DFT results

[r²SCAN] rhombohedral Cr₃Ti₂Si in R3̄m, No. 166: nearest neighbours (Cr–Cr) = 2.37 Å, nearest neighbours (Cr–Si) = 2.45 Å, nearest neighbours (Ti–Si) = 2.79 Å
[r2SCAN+U] Sr4LaFe4CrO15 in Cm: nearest neighbours (Cr–O) = 1.67 Å, nearest neighbours (Fe–O) = 1.84 Å, nearest neighbours (La–O) = 2.63 Å, nearest neighbours (Sr–O) = 2.63 Å
[r²SCAN] orthorhombic Zn₂PtZr in Cmcm, No. 63: nearest neighbours (Zn–Zn) = 2.46 Å, nearest neighbours (Pt–Zn) = 2.55 Å, nearest neighbours (Zr–Pt) = 2.76 Å
[r²SCAN] tetragonal NiFe₂W in P4/mmm, No. 123: nearest neighbours (Fe–Fe) = 2.55 Å, nearest neighbours (W–Ni) = 2.55 Å
[r²SCAN] tetragonal ScLa₂Si₂ in P4/mbm, No. 127: nearest neighbours (Si–Si) = 2.47 Å, nearest neighbours (Sc–Si) = 3.00 Å, nearest neighbours (La–Si) = 3.15 Å
[r²SCAN] orthorhombic Ir₅RuY₆ in Immm, No. 71: nearest neighbours (Y–Ir) = 2.94 Å, nearest neighbours (Y–Ru) = 2.95 Å
[r²SCAN] monoclinic LuCa₂SbO₆ in C2/m, No. 12: nearest neighbours (Sb–O) = 1.98 Å, nearest neighbours (Lu–O) = 2.17 Å, nearest neighbours (Ca–O) = 2.33 Å
[r²SCAN] monoclinic Ga₂AuAg₂ in C2/c, No. 15: nearest neighbours (Au–Ga) = 2.58 Å, nearest neighbours (Ag–Ga) = 2.63 Å
[r2SCAN+rVV10] monoclinic C₁₃H₉BF₂N₂O in Cc, No. 9: nearest neighbours (C–H) = 1.08 Å, nearest neighbours (C–N) = 1.34 Å, nearest neighbours (C–C) = 1.35 Å, nearest neighbours (C–O) = 1.35 Å, nearest neighbours (B–F) = 1.39 Å
[r²SCAN] monoclinic PuMg₂Ca₂N₄ in C2/m, No. 12: nearest neighbours (Mg–N) = 2.11 Å, nearest neighbours (Pu–N) = 2.35 Å, nearest neighbours (Ca–N) = 2.48 Å
[r²SCAN] tetragonal Sn₂Pd₉Y in P4/mmm, No. 123: nearest neighbours (Pd–Sn) = 2.81 Å, nearest neighbours (Pd–Pd) = 2.82 Å, nearest neighbours (Y–Pd) = 2.86 Å
[r²SCAN] monoclinic W₂NbTa₆ in C2/m, No. 12: nearest neighbours (Ta–W) = 2.77 Å, nearest neighbours (Nb–W) = 2.83 Å